compound, space group, case, method, remark, result, measured
strontium peroxide (100), Cmcm, 5.2 Å film, HSE06 hybrid DFT, -, calculated band gap Eg 3.90 eV, -
Ru-Ni compound Ru4Ni3, -, "film with its surfaces parallel to the (100) planes, about 8 Å thick ({221} on the underlying cubic axes), with Fe for the outermost Ru", DFT-LDA, -, workfunction 4.42 eV, -
ScHf2ZrN4 (scandium hafnium zirconium nitride), P2/m, "neutral V_N (next to 3 Hf, 1 Sc and 2 Zr), 32-atom cell, from the pure elements", DFT (PBEsol), -, energy of formation 3.61 eV, -
Ca5ZnO6 (calcium zinc oxide), C2/m, "(010) slab, 5.0 Å film", HISS, -, electron affinity χ 1.30 eV, -
SrAl, -, "(11-20) film, about 9 Å thick", r2SCAN meta-GGA, -, workfunction 3.20 eV, -
tetragonal lead tetroxide, -, "Pd_Pb (6-fold site), 1 in 12", HSE06 hybrid DFT, -, calculated largest gap near EF 2.214 eV; calculated occupied-unoccupied gap 2.214 eV, "undoped Pb3O4 (red lead, P42/mbc): band gap 2.14 eV"
hafnium triselenide, P2_1/m, "Te_Se (site 2 of 3), 1 in 24", PET-OMat-S+D3(BJ) (machine-learned potential), -, ΔE_sub 0.42 eV, -
Pt2SSe7Ti2, P3m1, "Sb_Se (site 6 of 7), 1 in 21", PET-MAD-S 1.6 (machine-learned potential), doubtful: it includes the strain energy of another functional's geometry, ΔE_sub 2.06 eV, -
Sr3CaS4, Cmmm, "P substituting for S (next to 1 Ca and 5 Sr), 1 in 16", DD-RSH-CAM, -, calculated largest gap near EF 2.346 eV; calculated occupied-unoccupied gap 0.000 eV; total magnetic moment per cell 1 μ_B; largest local spin magnetic moment μ_spin 0.662 μ_B, -
Sc-Pt-Zn compound ScPt2Zn, I4/mmm, "neutral Pt_Sc, 32-atom cell, from the pure elements", HSE06 hybrid DFT, doubtful: it includes the strain energy of another functional's geometry, energy of formation 2.02 eV, -
1T-titanium diselenide, -, "Pb_Ti, 1 in 9", mBEEF, -, DOS within ~0.4 eV of EF 0.278 states/eV per atom, -
D022 TaAl3, I4/mmm, "Fe substituting for Al (site 1 of 2), 1 in 27", r2SCAN meta-GGA, -, lattice parameter along the a axis 3.837 angstrom; lattice parameter c 8.491 angstrom; mean dopant–neighbour distance over the 12 closest atoms 2.795 angstrom; volume change per atom -0.107 %, -
ZnTiF6, Fm-3m, "neutral Zn-on-Ti antisite, 32-atom cell", DFT-LDA, "doubtful: the moment doesn't fit the electron count, so bands are partly filled on this k-mesh", total magnetic moment per cell 0.518 μ_B; largest local spin magnetic moment μ_spin 0.064 μ_B, -
CaAu6Si2 (calcium gold silicide), P4/mmm, -, vdW-DF-cx, -, DOS within ~0.4 eV of EF 0.297 states/eV per atom, -
As2BiY3 (10-10), P-3m1, 7.2 Å film, r2SCAN meta-GGA, -, ionization energy 3.99 eV, -
Hf2ZrTiN4 (hafnium zirconium titanium nitride), P3m1, "(11-20) slab, 7.7 Å film", rev-vdW-DF2, doubtful: it includes the strain energy of another functional's geometry, E_surf 2.87 J m⁻², -
AgLaSeSrTe2, Cmcm, "As_Se, 1 in 6", DFT (PBEsol), doubtful, total magnetic moment per cell 0.408 μ_B; largest local spin magnetic moment μ_spin 0.099 μ_B, -
Cu2InBS4, I-4, "As substituting for S, 1 in 20", PBE0, doubtful, calculated largest gap near EF 1.360 eV, -
HfZr4NbN6 (hafnium zirconium niobium nitride), P3m1, "neutral V_Zr (site 2 of 4), 36-atom cell", HSE06 hybrid DFT, -, DOS within ~0.4 eV of EF 0.253 states/eV per atom, -
Be2Sn2PAs3, C2, -, r2SCAN meta-GGA, -, ΔEf -0.27 eV per atom, -
Mg-In compound MgIn7, Fm-3m, "Al_Mg, 1 in 4", AM05, doubtful: it includes the strain energy of another functional's geometry, ΔE_sub 0.85 eV, -
Au-Zn-Al compound Au2Zn2Al, -, "film with its surfaces parallel to the (010) planes, about 14 Å thick (on the ordered crystal's own axes), with Pd for the outermost Au", DFT (PBEsol), "doubtful: the cells may differ in a second way, such as a distortion that only some of them made, so their differences needn't come from the stated change", average nearest-neighbor distance ⟨dNN⟩ 2.568 angstrom; geometric thickness (center to center of the outermost atoms) 11.91 angstrom; substituent–host NN distance in the slab 2.483 angstrom, -
CNTa2 (11-20), P-6m2, 4.5 Å film, MS1, doubtful: it includes the strain energy of another functional's geometry, E_surf 2.94 J m⁻², -
RhZnSb (rhodium zinc antimonide), F-43m, "neutral V_Sb, 24-atom cell", r2SCAN meta-GGA, -, average displacement of first-nearest-neighbor atoms away from the defect site 0.041 angstrom; max. displacement of host atoms 0.089 angstrom, -